Simulation summary

r²SCAN+rVV10 run on Na3Pa2NpTe6 (C2/m, No. 12) finished: DOS at the Fermi level (SOC included) = 0.37 per eV per atom
r²SCAN run on Hf4Ti3Nb (Pmm2, No. 25) finished: DOS at the Fermi level (SOC included) = 0.90 per eV per atom, binding energy per atom relative to free atoms (SOC included) = 5.51 eV/atom
r²SCAN run on La8Ir5Pd (I-4) finished: DOS at the Fermi level (SOC included) = 0.50 per eV per atom
r²SCAN run on HfNbAg2Ge4 (P4mm, No. 99) finished: DOS at the Fermi level (SOC included) = 0.24 per eV per atom
r²SCAN run on Mo6Fe3PtN2 (P21) finished: DOS at the Fermi level (SOC included) = 0.55 per eV per atom
r²SCAN run on Ti12Zn3Sn (Pmmm, No. 47) finished: DOS at the Fermi level (SOC included) = 0.61 per eV per atom
r²SCAN run on La2NiIr3Al4 (P-4m2) finished: DOS at the Fermi level (SOC included) = 0.59 per eV per atom, binding energy per atom relative to free atoms (SOC included) = 5.42 eV/atom
r²SCAN run on BaMg2AuIn (I4mm) finished: DOS at the Fermi level (SOC included) = 0.71 per eV per atom